Simulation summary

| formula | space group | system | method | remark | result | expt. |
|---|---|---|---|---|---|---|
| Cd1 I2 O2 Sr2 | #12 | - | HSEsol | - | computed E<sub>g</sub> 4.03 eV | - |
| SrMg<sub>2</sub>Ga<sub>2</sub>N<sub>4</sub> (strontium magnesium gallium nitride) | #8 | - | DFT-r2SCAN | - | bulk elastic modulus 129 GPa | - |
| Ag2ZnSnS4 | I-4 | - | DFT-r2SCAN | - | modulus of elasticity in shear 17 GPa; modulus of elasticity in tension 47 GPa | - |
| Mg2SeS | P-4m2 | - | r2SCAN+rVV10 | - | magnetic moment 0.00 μ_B/atom | - |
| arsenic trioxide | #227 | - | a calculation of effective masses (r2SCAN on HSE06's structure, without spin-orbit coupling) | - | VB1–VB2 splitting at the VBM 0.00 eV | - |
| MoAl<sub>3</sub> intermetallic | #71 | - | r2SCAN, from the Fermi surface | - | average plasma frequency 3.03 eV | - |
| HfZr<sub>2</sub>C<sub>2</sub> (hafnium zirconium carbide) | #15 | (11-1) surface | DFT-r2SCAN | - | WF 3.37 eV | - |
| Cd1 Cu2 S3 Se1 Sn1 | #8 | - | DFT-r2SCAN | - | formation energy from the elements -0.51 eV atom⁻¹ | - |
| CsGaS<sub>3</sub> (cesium gallium sulfide) | #14 | - | DD-r2SCANH with spin-orbit coupling | - | excess of the smallest direct bandgap over the fundamental bandgap at the DD-r2SCANH level 0.04 eV | - |
| K<sub>2</sub>PbIn<sub>2</sub>O<sub>6</sub> (potassium lead indium oxide) | #12 | - | DFT-HSE06 | - | computed E<sub>g</sub> 3.11 eV | - |
| chalcopyrite CuBSe<sub>2</sub> | #122 | - | ensemble Monte Carlo (on r2SCAN's valleys corrected by HSE06) | - | drift velocity of electrons in an electric field of 20 kV/cm 0.989 10⁷ cm/s | - |
| ordered MgTe<sub>0.75</sub>S<sub>0.25</sub> | #25 | - | r2SCAN+rVV10 | - | formation energy from the elements -1.15 eV atom⁻¹ | - |
| Ti3GaC2 | P63/mmc | - | r2SCAN with the coupling to phonons | - | Sommerfeld constant from r2SCAN with any spin-orbit coupling correction included 4.83 mJ/(mol K²) | - |
| ordered CdSiSb<sub>0.5</sub>As<sub>1.5</sub> | #5 | - | Boltzmann equation in r2SCAN | - | ratio of coherence conductivity κ<sub>c</sub> to total lattice thermal conductivity κ<sub>L</sub> at 300 K (BTE with the r2SCAN functional) 1.30 %; κ<sub>L</sub>,max/κ<sub>L</sub>,min at 300 K (r2SCAN, BTE) 1.14; r2SCAN BTE phonon thermal conductivity κ<sub>ph</sub> in the direction of poorest heat conduction at 300 K 5.45 W/mK; mean relative phonon linewidth at 300 K (BTE, r2SCAN) 1.17 %; isotropic average of the lattice thermal conductivity tensor at 300 K (Boltzmann transport, r2SCAN meta-GGA) 5.71 W/mK | - |
| Li<sub>2</sub>MgF<sub>4</sub> (lithium magnesium fluoride) | #91 | - | r2SCAN+rVV10 | - | modulus of elasticity in shear 35 GPa; modulus of elasticity in tension 89 GPa | - |
| Sr3Fe3TaSi2O14 | P321 | - | DFT-HSE06 | - | computed minimum direct band gap 4.36 eV; computed electronic band gap E<sub>g</sub> with SOC included 4.17 eV; density 4.78 g/cc; formation energy with respect to competing phases -1 meV per atom | - |
| ScNi4Zn | F-43m | - | DFT-r2SCAN | - | ⟨ε<sub>2</sub>^inter⟩ (λ = 800–2500 nm) 57.7; mean absorption cross section per unit volume of a small sphere in water at wavelengths from 700 to 1350 nm 3.5 μm² per μm³; mean absorption cross section per unit volume of a small sphere in water at wavelengths from 400 to 700 nm 19.6 μm² per μm³ | - |
| Mg2 O8 Te3 | #15 | - | DFT-HSE06 | - | computed minimum direct band gap 4.86 eV | - |
| Li<sub>4</sub>YAs<sub>2</sub> (lithium yttrium arsenide) | #166 | - | DFT-r2SCAN | - | average volume per atom 16.9 Å^3/atom | - |
| LiVCl<sub>4</sub> (lithium vanadium chloride) | #12 | - | r2SCAN+rVV10 | - | density 2.67 g/cc; formation energy with respect to competing phases 9 meV per atom; cohesive energy E<sub>c</sub> 3.78 eV atom⁻¹ | - |
| Ta4Fe4Si7 | I4/mmm | - | DFT-r2SCAN | - | density 9.70 g/cc; formation energy with respect to competing phases -8 meV per atom; cohesive energy E<sub>c</sub> 6.00 eV atom⁻¹; DOS at the Fermi level 0.45 per eV per atom | - |
| C49-titanium disilicide | - | - | DFT-r2SCAN | - | density 4.07 g/cc; formation energy with respect to competing phases -16 meV per atom; cohesive energy E<sub>c</sub> 5.22 eV atom⁻¹; DOS at the Fermi level 0.24 per eV per atom | density = 3.9 g/cm³ (C49) |
| ScGaO<sub>3</sub> (scandium gallium oxide) | #12 | - | G0W0 with the Bethe-Salpeter equation (from r2SCAN) | - | computed optical gap E<sub>opt</sub> from G_0W_0 plus the Bethe-Salpeter equation 5.62 eV; lowest direct excitonic transition energy from G₀W₀ and the Bethe–Salpeter equation 5.62 eV; computed binding energy of the exciton associated with the optical gap 0.43 eV | - |
| ditungsten boride | #140 | - | DFT-r2SCAN | - | rms group velocity of electrons at the Fermi energy 5.73 10⁵ m/s; plasma frequency along the a axis 5.87 eV; b-axis plasma energy ħω_p 5.87 eV; plasma frequency along the c axis 6.36 eV | - |
| ScCoNiSi<sub>3</sub> (scandium cobalt nickel silicide) | #139 | - | DFT-r2SCAN | - | magnetic moment 0.00 μ_B/atom | - |
| Bi2 S2 Se1 | #166 | - | strained cells' stresses (r2SCAN+rVV10) | - | longitudinal elastic constant c<sub>l</sub> (input to AMSET) 62 GPa | - |
| C8 F4 N2 | #5 | (22-1) surface | r2SCAN+rVV10 | may be polar | E<sub>surf</sub> 0.16 J m-2 | - |
| L12 Ni3Ge | Pm-3m | start: PBEsol | G₀W₀@PBEsol | - | PBEsol+G0W0 quasiparticle lifetime of electrons 2 eV above the Fermi level 7.5 fs; electron IMFP at 2 eV from PBEsol-based G0W0 6.9 nm; G0W0/PBEsol hot-hole lifetime at 2 eV 2.1 fs; PBEsol+G₀W₀ inelastic mean free path (IMFP) of 2 eV holes 0.3 nm; electron IMFP at 5 eV from PBEsol-based G0W0 1.83 nm | - |
| Br6 Se1 Tl2 | #87 | - | HSEsol | - | static dielectric constant 24.2 | - |
| Li2HgSiO4 | I-42m | - | DFT-HSE06 | - | formation energy from the elements -2.03 eV atom⁻¹ | - |
| Cu2MgSnS4 | I-4 | (101) surface | r2SCAN+rVV10 | may be polar | E<sub>surf</sub> 0.73 J m-2 | - |
| Sr7HfN6 | Pbcn | - | DFT-r2SCAN | - | formation energy from the elements -0.96 eV atom⁻¹ | - |